Computed values

an optimally tuned hybrid (PBE-based, with a spin-orbit correction) predicts that hexagonal KZnSb (P6$_{3}$/mmc) has a calculated excess of the least direct gap over the band gap, by the optimally tuned hybrid of 0.00 eV. r²SCAN predicts that cubic Cr$_{3}$RhN (Pm$\bar{3}$m) has a largest atomic moment of 2.32 μB, a magnetisation of 0.00 T, a size of the spin polarisation at Fermi level of 0.00 % and a lead of parallel spins over the best other order of -325 meV per magnetic atom. r²SCAN gives CaMnC (P42/nnm) a net magnetic moment of 0.00 μB per atom. DD-r²SCANH with spin-orbit coupling predicts that chalcopyrite CuGaS$_{2}$ has an excess of the least direct gap over the band gap by DD-r2SCANH of 0.00 eV.